Calculated properties

Crystal & System & Functional & Remark & Result \\
\hline
a-Si$_3$N$_4$ slab terminated by NH$_2$ (4.3 nm⁻²) and NH (4.3 nm⁻²) & reaction N-H* + Mo(MeCp)(CO)2(NO) → N-Mo(CO)2(NO)* + MeCpH (Mo(MeCp)(CO)2(NO) = dicarbonyl(methylcyclopentadienyl)(nitrosyl)molybdenum) at a full inhibitor layer of acetic acid (bound by AcOH + NH2* → C2H3O2* + NH3; 4.3 per nm²), at a gas pressure of 10 Pa, in a 1.16 nm² simulation cell & transition-state theory on optB88-vdW//r2SCAN+rVV10 & not checked against measurements; its edge-sharing tetrahedra may be unusually reactive; one patch of a glass that a learned potential made; the slab has a lower form; with estimated vibrations & base-10 logarithm of the per-site net rate in s⁻¹ at 150 °C, assuming no competing reactions -21.5; base-10 logarithm of the per-site net rate in s⁻¹ at 250 °C, assuming no competing reactions -17.8; base-10 logarithm of the per-site net rate in s⁻¹ at 350 °C, assuming no competing reactions -15.3 \\
bare tungsten(110) & reaction MoO2Cl2 → MoO2Cl* + Cl* at a full inhibitor layer of butanal (bound by butanal → C4H7O* + ½ H2; 4.0 per nm²), less one molecule per cell,, at a gas pressure of 10 Pa, in a 1.48 nm² simulation cell & transition-state theory on optB88-vdW//r2SCAN+rVV10 & not checked against measurements; an unconfirmed saddle; the product can fall back, so it assumes a further step that takes 1 s; with estimated vibrations & base-10 logarithm of the per-site net rate in s⁻¹ at 250 °C, assuming no competing reactions -1.1; base-10 logarithm of the per-site net rate in s⁻¹ at 400 °C, assuming no competing reactions -0.8; base-10 logarithm of the per-site net rate in s⁻¹ at 550 °C, assuming no competing reactions -0.7 \\
amorphous Al2O3 with 7.2 OH per nm² & reaction O-[C4H12NSi]* + MoO2Br2 → O-MoOBr2(O[C4H12NSi])* at a full inhibitor layer of bis(dimethylamino)dimethylsilane (bound by SiMe2(NMe2)2 + H* → SiC4H12N* + C2H7N; 1.8 per nm²), less one molecule per cell,, 1.11 nm² cell, gas at 10 Pa & transition-state theory on rev-vdW-DF2//r2SCAN+rVV10 & not checked against measurements; an unconfirmed saddle; one patch of a glass that a learned potential made; other bonds change too; the product can fall back, so it assumes a further step that takes 1 s; the slab has a lower form; with estimated vibrations & base-10 logarithm of the per-site net rate in s⁻¹ at 250 °C, assuming no competing reactions -6.4; base-10 logarithm of the per-site net rate in s⁻¹ at 400 °C, assuming no competing reactions -8.1; base-10 logarithm of the per-site net rate in s⁻¹ at 550 °C, assuming no competing reactions -9.2 \\
amorphous HfO$_2$ with 6.7 OH per 100 Å² of surface & reaction C6H5S* + H2O → PhSH + OH* at a full inhibitor layer of benzenethiol (bound by PhSH + OH* → C6H5S* + H2O; 4.2 per nm²), at a gas pressure of 10 Pa, in a 1.19 nm² simulation cell & transition-state theory on r2SCAN+rVV10 & this method missed its lab check on layers' densities and losses; a higher saddle may lie on the way; an unconfirmed saddle; one patch of a glass that a learned potential made; the loss may only thin the layer; the top comes before the co-reactant splits; with estimated vibrations & base-10 logarithm of the per-site net rate in s⁻¹ at 150 °C, assuming no competing reactions -0.7; base-10 logarithm of the per-site net rate in s⁻¹ at 250 °C, assuming no competing reactions 0.5; base-10 logarithm of the per-site net rate in s⁻¹ at 350 °C, assuming no competing reactions 0.9; base-10 logarithm of the per-site net rate in s⁻¹ at 450 °C, assuming no competing reactions 1.3 \\
bare copper(111) & reaction C2F3O2* → C2F3O* + O* at a full inhibitor layer of CF3COOH (bound by CF3COOH → C2O2F3* + ½ H2; 6.1 per nm²), supercell area of 1.48 nm² & transition-state theory on optB88-vdW//r2SCAN+rVV10 & r2SCAN+rVV10 missed its lab check on layers' densities and losses; faster ways of decomposing weren't searched; other bonds change too; the product can fall back, so it assumes a further step that takes 1 s; the products may lie far above their lowest places & base-10 logarithm of the per-site net rate in s⁻¹ at 150 °C, assuming no competing reactions -23.3; base-10 logarithm of the per-site net rate in s⁻¹ at 250 °C, assuming no competing reactions -18.9; base-10 logarithm of the per-site net rate in s⁻¹ at 350 °C, assuming no competing reactions -15.8; base-10 logarithm of the per-site net rate in s⁻¹ at 450 °C, assuming no competing reactions -13.7 \\
Si(100)-2×1:H, with a single H on every dimer atom & reaction Si-H* + TiBr4 → Si-Br* + TiHBr3, at a gas pressure of 10 Pa, in a 1.18 nm² simulation cell & transition-state theory on HSE06-D3(BJ)//r2SCAN+rVV10 & r2SCAN+rVV10 missed its lab check on sticking probabilities & base-10 logarithm of the per-site net rate in s⁻¹ at 150 °C, assuming no competing reactions -4.9; base-10 logarithm of the per-site net rate in s⁻¹ at 250 °C, assuming no competing reactions -4.0; base-10 logarithm of the per-site net rate in s⁻¹ at 350 °C, assuming no competing reactions -3.5; base-10 logarithm of the per-site net rate in s⁻¹ at 450 °C, assuming no competing reactions -3.0 \\
amorphous SiO₂ (4.1 OH/nm²) after the reaction Mo(CO)₆ → Mo(CO)₅* + CO & reaction Mo(CO)5* + H2 → Mo(CO)5(H2) (which leaves the surface), lateral cell area 1.45 nm², under 10 Pa of gas & transition-state theory on r2SCAN+rVV10 & not checked against measurements; one patch of a glass that a learned potential made; the slab has a lower form & base-10 logarithm of the per-site net rate in s⁻¹ at 150 °C, assuming no competing reactions -1.0; base-10 logarithm of the per-site net rate in s⁻¹ at 250 °C, assuming no competing reactions 0.2; base-10 logarithm of the per-site net rate in s⁻¹ at 350 °C, assuming no competing reactions 0.9; base-10 logarithm of the per-site net rate in s⁻¹ at 450 °C, assuming no competing reactions 1.4 \\
bare Ru(0001) & reaction HCOOH → CHO2* + H* (by C-H scission), 1.01 nm² cell, gas at 10 Pa & transition-state theory on r2SCAN+rVV10 & this method missed its lab check on sticking probabilities; a lower path may exist; assumes that the H is carried off; the saddle may be that of another motion & base-10 logarithm of the per-site net rate in s⁻¹ at 150 °C, assuming no competing reactions 4.6; base-10 logarithm of the per-site net rate in s⁻¹ at 250 °C, assuming no competing reactions 4.5; base-10 logarithm of the per-site net rate in s⁻¹ at 350 °C, assuming no competing reactions 4.4; base-10 logarithm of the per-site net rate in s⁻¹ at 450 °C, assuming no competing reactions 4.1 \\
bare Mo(110) & reaction MoCl5 → MoCl4* + Cl* at a full inhibitor layer of N,N-dimethylaniline (bound by PhNMe2 → C8H10N* + ½ H2; 2.0 per nm²), 1.54 nm² cell, gas at 10 Pa & transition-state theory on optB88-vdW//r2SCAN+rVV10 & not checked against measurements; the product can fall back, so it assumes a further step that takes 1 s; with estimated vibrations & base-10 logarithm of the per-site net rate in s⁻¹ at 250 °C, assuming no competing reactions -1.3; base-10 logarithm of the per-site net rate in s⁻¹ at 400 °C, assuming no competing reactions -1.0; base-10 logarithm of the per-site net rate in s⁻¹ at 550 °C, assuming no competing reactions -0.9 \\